Computed values

HSE06-D3(BJ)//r²SCAN+rVV10 run on dimerized silicon (100)-(2×1) with one Si–H bond per dimer atom, reaction Si-H* + InMe2(dmp) → Si-InMe(dmp)* + CH4 (ligand exchange on a hydrogen-ended surface; dmp = 3-dimethylaminopropyl), calculated in a cell of 1.18 square nanometers (remark: not checked against measurements; includes a rearrangement after desorption) finished: overall Ea (max. rise from any state to a later state, incl. desorption) = 1.29 eV
optB88-vdW//rev-vdW-DF2 run on CH₃ on (211)-oriented rhodium with a preadsorbed MeCp density of 1.7 × 10¹⁴ cm⁻², 1.78 nm² of surface per periodic cell (remark: the same calculation in rev-vdW-DF2 missed its lab check on clean surfaces; the layer has a lower arrangement that the search missed) finished: energy of adsorption (negative = exothermic) = -2.38 eV
r²SCAN+rVV10//rev-vdW-DF2 run on reaction HfCpCl2* → HfCpCl* + Cl* on Hf/N-terminated HfN(100) (remark: this method puts whole depositions too far uphill) finished: reaction energy E_rxn, non-interacting separate adsorbates = -0.10 eV
HSE06-D3(BJ)//r²SCAN+rVV10 with a ωB97M-V cluster correction run on H-covered Ge(110) surface, apart from the reacting sites, reaction CH3* + H* → CH4(g) (recombinative desorption) at two top atoms that face each other across a trough (Ge-CH3 and Ge-H), cell cross-section 1.36 nm² parallel to the surface (remark: r2SCAN+rVV10 missed its lab check on barriers; a state with two lone dangling bonds may have a lower, spin-polarized form) finished: activation energy from the start of the reaction path = 2.81 eV
ωB97X-D3(BJ) run on pre-reaction complex of the gas-phase protolysis In(CH₃)₂(OH) + H₂O → In(CH₃)(OH)₂ + CH₄, 2S+1 = 1 finished: In-C internuclear distance for the bond broken in going from reactants to products = 2.13 Å, indium-carbon bond order from Mayer analysis for the bond that the reaction breaks = 1.06, H-O internuclear distance for the bond broken in going from reactants to products = 0.97 Å, hydrogen-oxygen bond order from Mayer analysis for the bond that the reaction breaks = 0.97, indium–oxygen distance for the bond that the reaction forms = 2.40 Å, Mayer bond order for the indium–oxygen bond established in the course of the reaction = 0.31
ωB97M-V//r²SCAN+rVV10 run on α-cristobalite SiO2(101) with 4.9 single silanols per nm², reaction O-SiMe3* + Zr(NMe2)4 → O-Zr(NMe2)3* + SiMe3(NMe2) (inhibitor's displacement; following O-H* + SiMe3(NMe2) → O-SiMe3* + HNMe2; the grafted Si is bonded to one O of the surface), 1.63 nm² cell (remark: not checked against measurements; a barrierless path may exist; the saddle may be that of another motion) finished: activation energy from the adsorbed state = 1.76 eV, transition-state energy relative to the separated reactants = 0.73 eV
HSE06 on r²SCAN+rVV10 geometries run on P21/c-phase Hf₀.₅Zr₀.₅O₂ doped with lanthanum (6.25% of cations), with oxygen vacancies on 1.56% of oxygen sites for charge compensation and on another 3.12% without compensation, fully relaxed Hf₁₅Zr₁₅La₂O₆₁ supercell, one special quasi-random structure (remark: not checked against measurements) finished: energy difference from the polar Pca2_1 phase, E − E(Pca2_1) = -30.3 meV per formula unit
RPBE//r²SCAN+rVV10 run on hydroxylated (0001) face of α-phase Al₂O₃ carrying 15.3 × 10¹⁴ bridging OH/cm², etch step *Al + *OH + HF(g) + HF(g) → *Al-F + HF(g) + H2O(g) (HF turning OH into H2O, with a second HF as the proton's relay), simulation cell with a 1.37 nm² cross-section parallel to the surface (remark: not checked against measurements; a barrierless path may exist; a higher saddle may lie on the way; a lower path may exist; a surface atom is also pulled from its site; the saddle covers only a later part of the step) finished: activation energy from the adsorbed state = 1.80 eV, transition-state energy relative to the separated reactants = 0.81 eV
PBEsol on r²SCAN geometries run on interstitial V in amorphous Ta₅₀C₂₅N₂₅, starting positions at the largest voids, after relaxation, mean over sites (remark: the same calculation in r2SCAN missed its lab check; a learned potential made the glass; the glass settled further at some sites; single hops understate the barrier to diffusion) finished: migration barrier of the lowest-energy single hop, relative to its starting site = 2.40 eV
HSE06 run on wurtzite aluminum nitride, magnesium–zirconium complex (MgAl–ZrAl), charge +1, spin 1/2, about Cs symmetry, nucleus: Al with 4 N at 1.89 to 1.90 Å, 2.85 Å from the atom with the most spin (remark: rough, as it's sensitive to the k-mesh; the isotropic part lacks core polarization) finished: smallest-magnitude principal value of the ²⁷Al hyperfine tensor = 8.56 MHz, aluminum-27 A-tensor principal value ranked second by magnitude = 8.56 MHz, aluminum-27 A-tensor principal value with the largest magnitude = 9.89 MHz
r²SCAN+rVV10 run on single-layer α-In₂Se₃-structured Ga₂Se₂Te with atomic planes Se/Ga/Se/Ga/Te from the bottom up, relative to the fourfold-metal-below polar form, a polar AbBaC stacking on its own relaxed lattice (remark: not checked against measurements; the gap closes away from the polar form, so it's sensitive to the k-mesh) finished: total energy referenced to the polar state = 12.05 meV per 5-atom cell
r2SCAN run on TiB₂ in P6/mmm, #191, K replacing Ti (remark: not checked against measurements; may not be converged with the cell's size) finished: solution energy of K relative to bulk K and bulk Ti = 9.57 eV
DD-PBE0 on HSE06 geometries run on MgO in Fm-3m, Sc on Mg's site next to Ti on Mg's site, charge 0, spin 3/2, about C2v symmetry, nucleus: O with 6 Mg at 2.08 to 2.11 Å, 4.7 Å from the atom with the most spin, mean of 2 alike finished: a_iso(¹⁷O) = -0.53 MHz, anisotropic ¹⁷O hyperfine coupling constant b (A∥ = a + 2b) = -0.13 MHz, ¹⁷O quadrupolar coupling constant CQ = 0.45 MHz, ∫(ρ↑ − ρ↓) dV over the atom's Voronoi cell = 0.001 electrons
r2SCAN run on NiSi2 in Fm-3m, Co migration by the interstitial mechanism finished: Bader charge of Co in the lowest-energy configuration = -1.03 e, μ(Co) in the lowest-energy state = 0 μB, ground-state relaxation volume = 2.9 Å^3, minimum Co-Si distance in the ground state = 2.26 Å
r²SCAN ΔSCF on r²SCAN+rVV10 geometries run on bare GaN(10-10), surface Ga atom (bonded to 3 N, and to Cl of the adsorbate; level with the adsorbate-free surface's top heavy atom) beside intact adsorbed AlMe2Cl, coverage 1.01 per nm² (remark: its lab check passed, but had no case like this; its calibration, in a metal, may not carry over; at best metastable, as a reacted form is lower) finished: Ga 2p3/2 BE (vs. E_vac of the adsorbate-free surface, one-point calibration to experiment) = 1122.40 eV
r2SCAN run on a-InGaO (In:Ga = 2:1), O atom (bonded to 3 In and 1 Ga; 3.79 Å from the defect) (the higher in coupling of 2 such) at interstitial H (charge +1; as a hydroxyl; nearest metals In at 2.5 Å, In at 2.6 Å, In at 2.8 Å, Ga at 2.8 Å and In at 3.1 Å) (remark: such values missed their lab check; a learned potential made the glass) finished: oxygen-17 quadrupolar coupling C_Q = 4.28 MHz, electric field gradient asymmetry parameter = 0.19
rev-vdW-DF2 run on H₂ on Si-terminated Mo₃Si(110) with 14.8 preadsorbed Si atoms per nm², 1.35 nm² of surface per periodic cell (remark: the layer has a lower arrangement that the search missed) finished: hydrogen–hydrogen bond length in the adsorbate = 0.75 Å
PBEsol on r²SCAN+rVV10 geometries run on a shorted capacitor of wurtzite Al0.67Sc0.33N (0001) between Pt(111) electrodes, 8 cation planes thick, ordered alloy with zigzag chains of the rarer cation, fcc Pt strained to fit the film, abrupt single-domain model, with Ru in place of the metal of the electrode's first plane at its top interface, at the bottom electrode (remark: the same calculation in r2SCAN+rVV10 missed its lab check; an electrode reconstructed; includes any change in the interface's bonding) finished: switching-induced shift of the electron injection barrier (P away from minus toward the electrode) = -0.40 eV
r2SCAN run on O-site N near the a-Al₂O₃/a-InGaZn₄O₇ interface, z = 2.2 Å into a-InGaZn₄O₇ (z = 0 at interface 1), bonding neighbors: 4 Zn (remark: one site in one model; the glass itself may hold the carrier; includes a wider rearrangement of the stack; the same calculation in HSE06 missed its lab check) finished: (+5/+4) charge transition level above the a-InGaZn₄O₇ VBM = 0.26 eV, (+4/0) charge transition level above the a-InGaZn₄O₇ VBM = 0.40 eV
PBEsol run on single Mn adatom on single-layer WS₂ with its in-plane lattice constant expanded by 3% in both directions (remark: the same calculation in r2SCAN+rVV10 missed its lab check on barriers; a closer site of lower spin may have been missed; functionals disagree on its spin) finished: lowest hopping diffusion barrier = 0.396 eV
RPBE//r²SCAN+rVV10 run on Si₀.₅Ge₀.₅(100)-(2×1), with one Cl on each dimer atom, etch step (*Si)GeCl3 + Cl(g) → *Si• + GeCl4(g) (Cl• breaking the last Ge-Si back bond, from the Ge side; once the site has reacted with 2 Cl2), initial bond lengths at one Ge site: Ge–Cl 2.17, 2.17, 2.17 Å, Ge–Si 2.52 Å, cell area 1.22 nm² (remark: not checked against measurements; includes the strain of a crowded layer; one random arrangement of the alloy; without the halogen atom's spin-orbit coupling) finished: adsorption energy before reaction (negative if bound) = -0.12 eV, overall reaction energy, separated reactants to separated products = -4.85 eV
ωB97M-V//ωB97X-D3(BJ) run on gaseous RhH3F3 (remark: a species has a lower, rearranged form) finished: lowest-energy spin multiplicity = 4
r2SCAN run on tungsten disilicide (WSi₂) in I4/mmm, palladium diffusion via vacancies, W-site substitutional–vacancy pair, vacancy also on the W site finished: Bader charge of Pd in the lowest-energy configuration = -0.63 e, μ(Pd) in the lowest-energy state = 0 μB, ground-state relaxation volume = -0.5 Å^3, minimum Pd-Si distance in the ground state = 2.54 Å, minimum Pd-W distance in the ground state = 3.13 Å
rev-vdW-DF2 run on ligand loss from adsorbed Mo(N(CH₃)₂)4 to adsorbed Mo(N(CH₃)₂)3 plus adsorbed N(CH₃)₂ on the (321) face of molybdenum precovered with 13.2 O per nm², 1.67 nm² of surface per periodic cell (remark: this method missed its lab check on clean surfaces' barriers; the layer has a lower arrangement that the search missed) finished: forward activation barrier from the adsorbed reactant = 0.03 eV, transition-state energy relative to the gas-phase reactant = -4.30 eV
r2SCAN run on oxygen vacancy in amorphous indium–zinc oxide (In:Zn atomic ratio 1:1) (remark: a learned potential made the glass; not checked against measurements; the RPA puts such levels lower in energy; some of its traps are shallow in r2SCAN, and may ionise in a larger cell) finished: std. dev. over samples of the +2/0 transition energy level, most stable site for each charge = 0.14 eV
HSE06 run on boron nitride (BN) in F-43m, sulfur–vacancy complex (SN–VN), charge +1, spin 1/2, about Cs symmetry, nucleus: B with 2 N at 1.55 Å, 1 S at 1.87 Å and 1 B at 2.00 Å, 2.66 Å from the atom with the most spin (remark: a lower, rearranged state exists) finished: boron-11 quadrupole coupling constant (QCC) = 1.54 MHz, asymmetry parameter η = 0.47, ∫(ρ↑ − ρ↓) dV over the atom's Voronoi cell = 0.124 electrons, s-projected spin magnetization within the atom's PAW sphere = 0.025 electrons, net p-electron spin within the atom's projector augmented-wave sphere = 0.057 electrons
HSE06 run on Ga on Hf's site near the interface of amorphous HfO2 on amorphous In3GaZn2O8, 5.8 Å into the amorphous HfO2 from interface 1, at a site bonded to 6 O (remark: one site in one model; a metastable level; this method missed its lab check) finished: (0/-1) charge transition level above the a-In₃GaZn₂O₈ VBM = 0.36 eV, E_CBM(a-In₃GaZn₂O₈) − ε(0/-1) = 1.90 eV, (0/-1) charge transition level above the a-HfO₂ VBM = 0.83 eV, E_CBM(a-HfO₂) − ε(0/-1) = 4.72 eV
HSE06 on r²SCAN geometries run on a-In–Ga–Zn–O with cation ratio In:Ga:Zn = 1:3:6, O atom (bonded to 1 Ga and 3 Zn; 3.70 Å from the defect) at interstitial H (charge +1; as a hydroxyl; nearest metals Zn at 2.4 Å, Zn at 2.4 Å, Zn at 2.5 Å, Ga at 2.6 Å and Zn at 2.6 Å) (remark: such values missed their lab check; a learned potential made the glass) finished: oxygen-17 quadrupolar coupling C_Q = -4.46 MHz
r²SCAN+rVV10//rev-vdW-DF2 run on SiHI2 adsorbed on Si-terminated tetragonal MoSi2(112) precovered with 3.6 (Cp) per nm², 1.65 nm² cell (remark: the same calculation in rev-vdW-DF2 missed its lab check on clean surfaces; the layer rearranges into a higher form than its reference, and a lower one may exist; an adsorbed state may be short-lived; the search may have missed a lower arrangement of the layer; the clean surface's cell may differ in width) finished: change in E_ads with respect to the pristine surface (positive = less strongly bound) = 1.36 eV
r2SCAN run on amorphous Ga-Zn oxide (Ga:Zn = 1:1), O atom (neighbours Ga at 1.84 Å (which has 4 O), Zn at 1.97 Å (4 O), Zn at 2.02 Å (3 O), Zn at 2.18 Å (4 O); 2.63 Å from the defect) at an O vacancy holding one H (charge 0; as H on metal; the missing O was bonded to 1 Ga and 3 Zn; nearest metals Zn at 1.7 Å, Zn at 2.0 Å, Ga at 2.2 Å, Zn at 2.7 Å and Zn at 3.0 Å) (remark: not checked against measurements; a learned potential made the glass; it may ionize in a larger cell; this form is never the stable one in HSE06) finished: ¹⁷O isotropic hfcc = -94.0 MHz, ¹⁷O HFC tensor principal value of least magnitude = -86.0 MHz, intermediate-magnitude ¹⁷O A-tensor principal component = -86.0 MHz, largest-magnitude principal value of the ¹⁷O hyperfine tensor = -110 MHz
HSE06 run on monoclinic ZrO2 in P21/c, Ta on Zr's site next to Y on Zr's site, charge -1, spin 1/2, about C1 symmetry, nucleus: O with 3 Zr at 2.12 to 2.30 Å and 1 Ta at 2.19 Å, 2.19 Å from the atom with the most spin finished: oxygen-17 hyperfine interaction tensor eigenvalue closest to zero = 3.35 MHz, ¹⁷O principal hyperfine coupling constant (middle by magnitude) = 5.08 MHz, largest-magnitude principal value of the ¹⁷O hyperfine tensor = -6.80 MHz, core-polarisation term of the isotropic ¹⁷O HFCC = 1.39 MHz
HSE06 on r²SCAN geometries run on non-crystalline Ga₂O₃, Ga atom (bonded to 4 O at 1.80 to 1.90 Å) (the higher in coupling of 2 such), quenched structure 8, no defects (remark: such values missed their lab check; a learned potential made the glass) finished: ⁷¹Ga quadrupolar coupling constant C_Q = 19.9 MHz